First-principles data

RhGaSr3O6 in R-3c, no. 167 by r²SCAN -> Fröhlich α (electrons) 1.68, conduction-band polaron binding energy 91 meV, electron polaron mass 0.63 m₀, hole Fröhlich coupling constant 4.55, h⁺ polaron binding energy 257 meV, mean energy of the longitudinal polar phonons 53 meV